Calculated properties

r2SCAN-D4/SMD//B3LYP-D4 gives OH⁻-mediated Zr–O bond cleavage in the ZrF3-OSi(OH)3 cluster model of zirconium silicate in aqueous solution (3 further explicit waters, etchant at 1 mol/L, hydrolysis) (remark: this method missed its lab check; the metal has fewer neighbors than in many solids, so may react far more easily than its film; the metal may hold too few waters; ωB97M-V's barriers on metals are below measured ones; forms with a further bridge, which can be much lower, were left out) a Gibbs energy of activation at 25 °C taken as the largest increase from the reactants or any preceding minimum of 41.5 kJ/mol and a base-10 logarithm of the per-bond Eyring rate in s⁻¹ at 25 °C and an etchant concentration of 1 mol L⁻¹ of 5.5.

ωB97M-V/SMD//B3LYP-D4 predicts that the aqueous cleavage of the Si-N bond of Si(NHSiH3)2F-NHSiH3 (a cluster model of silicon nitride) by acetic acid (3 further explicit waters, etchant at 1 mol/L, associative path) (remark: this method missed its lab check; ωB97M-V's Si-N barriers are far below those from measured etch rates) has a Gibbs energy of activation at 25 °C taken as the largest increase from the reactants or any preceding minimum of 54.3 kJ/mol, a base-10 logarithm of the per-bond Eyring rate in s⁻¹ at 25 °C and an etchant concentration of 1 mol L⁻¹ of 3.3 and an Eyring log(k_2/M⁻¹ s⁻¹) per bond at 25 °C and infinite dilution of 3.3.

LC-ωPBE-D3(BJ)/SMD//B3LYP-D4 predicts that the aqueous oxidation of the Ge-Ge bond of Ge(OH)3-GeH3 (a cluster model of germanium) by peracetic acid with HF (3 further explicit waters, etchant at 1 mol/L, its parts already together, multistep oxidation) (remark: this method missed its lab check; ωB97M-V's barriers for Ge and SiGe are far above those from measured etch rates) has a Gibbs energy of activation at 25 °C taken as the largest increase from the reactants or any preceding minimum of 123.3 kJ/mol and a log10 of the pseudo-first-order Eyring rate constant per bond in s⁻¹ at 25 °C and 1 mol/L preassociated etchant of -8.8.

r2SCAN-D4/SMD//B3LYP-D4 gives the wet-etch reaction in which aqueous F⁻ breaks the Si-Si bond of silicon modeled as a Si(SiH3)F2-SiH3 cluster (1 further explicit water, etchant at 1 mol/L, associative path) (remark: this method missed its lab check; rough, as its top isn't a saddle; with so few waters the barrier may be far off) a Gibbs energy of activation at 25 °C taken as the largest increase from the reactants or any preceding minimum of 64.8 kJ/mol and a base-10 logarithm of the per-bond Eyring rate in s⁻¹ at 25 °C and an etchant concentration of 1 mol L⁻¹ of 1.4.

DLPNO-CCSD(T)/CBS//B3LYP-D4 plus ωB97M-V/SMD solvation predicts that Si–H bond rupture in aqueous medium with F⁻ as the etching species (SiGe represented by the cluster SiH(GeH3)(OH)–H) (3 further explicit waters, etchant at 1 mol/L, an alternative to the lowest path found, associative path) (remark: this method missed its lab check; rough, as a constrained structure stands in for a saddle) has a Gibbs energy of activation at 25 °C taken as the largest increase from the reactants or any preceding minimum of 98.0 kJ/mol.

PBE0-D3(BJ)/SMD//B3LYP-D4 gives the cleavage of the Ge–Si bond by aqueous OH⁻ in the Ge(SiH3)2F-SiH3 cluster model of SiGe (3 further explicit waters, etchant at 1 mol/L, associative path) (remark: this method missed its lab check; ωB97M-V's barriers for Ge and SiGe are far above those from measured etch rates) a Gibbs energy of activation at 25 °C taken as the largest increase from the reactants or any preceding minimum of 105.8 kJ/mol and a base-10 logarithm of the per-bond Eyring rate in s⁻¹ at 25 °C and an etchant concentration of 1 mol L⁻¹ of -5.7.

PBE0-D3(BJ)/SMD//B3LYP-D4 predicts that H3PO4-mediated Si–N bond scission in the SiCN model cluster SiF3-N(CH3)2 in water (3 further explicit waters, etchant at 1 mol/L, an alternative to the lowest path found, associative path) (remark: this method missed its lab check; ωB97M-V's Si-N barriers are far below those from measured etch rates) has a Gibbs energy of activation at 25 °C taken as the largest increase from the reactants or any preceding minimum of 71.4 kJ/mol.

r2SCAN-D4/SMD//B3LYP-D4 gives the aqueous oxidation of the Ge-Si bond of GeH2-Si on an edge of a ten-atom cage cut from silicon and capped with H, as on a (100) face, with Si elsewhere (a cluster model of SiGe) by peracetic acid (3 further explicit waters, etchant at 1 mol/L, an alternative to the lowest path found, one-step oxidation) (remark: this method missed its lab check; ωB97M-V's barriers for Ge and SiGe are far above those from measured etch rates) a Gibbs energy of activation at 25 °C taken as the largest increase from the reactants or any preceding minimum of 77.9 kJ/mol.

r2SCAN-D4/SMD//B3LYP-D4 gives H3O⁺-mediated Si–N hydrolysis in the SiN_x cluster model Si(OH)3-NHSiH3 in aqueous acid (6 further explicit waters, etchant at 1 mol/L, associative path) (remark: this method missed its lab check; ωB97M-V's Si-N barriers are far below those from measured etch rates) a Gibbs energy of activation at 25 °C taken as the largest increase from the reactants or any preceding minimum of 35.2 kJ/mol and a base-10 logarithm of the per-bond Eyring rate in s⁻¹ at 25 °C and an etchant concentration of 1 mol L⁻¹ of 6.6.

ωB97M-V/C-PCM//B3LYP-D4 predicts that H3O⁺-assisted cleavage of the Si–Ge bond by HF in water for the SiH(GeH3)(OH)-GeH3 cluster model of SiGe (3 further explicit waters, etchant at 1 mol/L, its parts already together, an alternative to the lowest path found, associative path) (remark: this method missed its lab check; ωB97M-V's barriers for Ge and SiGe are far above those from measured etch rates) has a Gibbs energy of activation at 25 °C taken as the largest increase from the reactants or any preceding minimum of 125.4 kJ/mol.

ωB97M-V/SMD//B3LYP-D4 gives the aqueous cleavage of the Si-N bond of SiF3-N(CH3)2 (a cluster model of SiCN) by OH⁻ (3 further explicit waters, etchant at 1 mol/L, associative path) (remark: this method missed its lab check; ωB97M-V's Si-N barriers are far below those from measured etch rates) a Gibbs energy of activation at 25 °C taken as the largest increase from the reactants or any preceding minimum of 42.6 kJ/mol, a base-10 logarithm of the per-bond Eyring rate in s⁻¹ at 25 °C and an etchant concentration of 1 mol L⁻¹ of 5.3 and an Eyring log(k_2/M⁻¹ s⁻¹) per bond at 25 °C and infinite dilution of 5.3.

r2SCAN-D4/SMD//B3LYP-D4 predicts that the cleavage of the Ge–O bond by aqueous OH⁻ in the Ge(OH)3-OGe(OH)3 cluster model of GeO2 (1 further explicit water, etchant at 1 mol/L, associative path) (remark: this method missed its lab check; with so few waters the barrier may be far off) has a Gibbs energy of activation at 25 °C taken as the largest increase from the reactants or any preceding minimum of 34.5 kJ/mol and a base-10 logarithm of the per-bond Eyring rate in s⁻¹ at 25 °C and an etchant concentration of 1 mol L⁻¹ of 6.7.

ωB97M-V/C-PCM//B3LYP-D4 gives the aqueous cleavage of the Si-N bond of SiF2-NH in the ring SiF2NH(SiH2NH)2 (a cluster model of silicon nitride) by water (helped by H3PO4) (3 further explicit waters, etchant at 1 mol/L, associative path) (remark: this method missed its lab check; ωB97M-V's Si-N barriers are far below those from measured etch rates) a Gibbs energy of activation at 25 °C taken as the largest increase from the reactants or any preceding minimum of 85.4 kJ/mol and a base-10 logarithm of the per-bond Eyring rate in s⁻¹ at 25 °C and an etchant concentration of 1 mol L⁻¹ of -2.2.

ωB97M-V/C-PCM//B3LYP-D4 gives the Si–H bond of Si(GeH3)3–H, a SiGe cluster model, cleaved by acid hydrolysis with H3O⁺ in water (3 further explicit waters, etchant at 1 mol/L, direct path with no adduct) (remark: this method missed its lab check; probably too high, as the hydronium must stay beside the bond) a Gibbs energy of activation at 25 °C taken as the largest increase from the reactants or any preceding minimum of 158.6 kJ/mol and a base-10 logarithm of the per-bond Eyring rate in s⁻¹ at 25 °C and an etchant concentration of 1 mol L⁻¹ of -15.0.

ωB97M-V/SMD//B3LYP-D4 predicts that the aqueous cleavage of the Si-O bond of Si(C(CH3)3)(OH)2-OSiH3 (a cluster model of a low-k film or a silane's monolayer) by HF2⁻ (3 further explicit waters, etchant at 1 mol/L, associative path) (remark: this method missed its lab check) has a Gibbs energy of activation at 25 °C taken as the largest increase from the reactants or any preceding minimum of 70.8 kJ/mol, a base-10 logarithm of the per-bond Eyring rate in s⁻¹ at 25 °C and an etchant concentration of 1 mol L⁻¹ of 0.4 and an Eyring log(k_2/M⁻¹ s⁻¹) per bond at 25 °C and infinite dilution of 0.4.

r2SCAN-D4/SMD//B3LYP-D4 predicts that the aqueous cleavage of the Si-O bond of Si(NH2)3-OSiH3 (a cluster model of silicon oxynitride) by HF with HCl (3 further explicit waters, etchant at 1 mol/L, its parts already together, associative path) (remark: this method missed its lab check; probably overstates the barrier, as another protonated group would leave first) has a maximum Gibbs energy rise from the reactants or any on- or off-path minimum to a later transition state at 25 °C of 98.9 kJ/mol and a log10 of the pseudo-first-order Eyring rate constant per bond in s⁻¹ at 25 °C and 1 mol/L preassociated etchant of -4.5.